Hf2AsTe (space group R3m, No. 160) / r²SCAN / bulk modulus: 111 GPa
CuEuSi (space group P63/mmc, No. 194) / r²SCAN / bulk modulus: 70 GPa
Be2B2O5 (space group C2/c) / r²SCAN / bulk modulus: 119 GPa
CoRbO2 (space group R-3m, No. 166) / PBE / bulk modulus: 121 GPa
CoZrGeH (space group P4/nmm, No. 129) / r²SCAN / bulk modulus: 164 GPa
SeO2 (space group Pbcm, No. 57) / r2SCAN+rVV10 / bulk modulus: 31 GPa
PbTlRbTe3 (space group Cmcm, No. 63) / r2SCAN+rVV10 / bulk modulus: 18 GPa
CuYBaS3 (space group Cmcm, No. 63) / r2SCAN+rVV10 / bulk modulus: 62 GPa
PtGeSe (space group Pca21, No. 29) / r2SCAN+rVV10 / bulk modulus: 140 GPa
UAsTe (space group P4/nmm, No. 129) / r2SCAN+rVV10 / bulk modulus: 74 GPa
Al2K2As2O7 (space group R-3m, No. 166) / r2SCAN+rVV10 / bulk modulus: 60 GPa
V2SrO6 (space group C2/m, No. 12) / r2SCAN+rVV10 / bulk modulus: 48 GPa
ThCl2F2 (space group Pnma, No. 62) / r2SCAN+rVV10 / bulk modulus: 50 GPa
Ga3Ni2CoTh3 (space group P-62m, No. 189) / r²SCAN / bulk modulus: 113 GPa
FeLuB4 (space group Cmmm, No. 65) / r²SCAN / bulk modulus: 208 GPa
ZrB6 (space group Pm-3m, No. 221) / r²SCAN / bulk modulus: 172 GPa
Li3SbS3 (space group R3c, No. 161) / r²SCAN / bulk modulus: 31 GPa
CsLiHg2Br6 (space group P1) / r2SCAN+rVV10 / bulk modulus: 15 GPa
LaAuSn (space group P-6m2), no spin / r²SCAN / bulk modulus: 74 GPa
Ni3Co3ReW (space group P-6m2, No. 187) / r²SCAN / bulk modulus: 255 GPa
MnAlO5P (space group C2/m, No. 12) / r²SCAN / bulk modulus: 87 GPa
BiY2 (space group I4/mmm, No. 139), without spin polarization / r²SCAN / bulk modulus: 57 GPa
Zn2Co2BaB (space group P4/mmm, No. 123) / r²SCAN / bulk modulus: 76 GPa
Mg2Ce2Ba2N5 (space group P-3m1, No. 164) / r²SCAN / bulk modulus: 104 GPa